When Zr incorporated on the Nb sublattice (next to 2 Al and 12 Nb) in AlNb8 in Fmmm (Zr doping level: 12.5%) is calculated with r2SCAN, the lattice constant a is 4.686 Å, the lattice constant b is 9.836 Å, the lattice constant c is 14.31 Å, the mean distance from the doped site to its 14 nearest neighbours is 3.098 Å and the change in volume per atom is 2.848 %.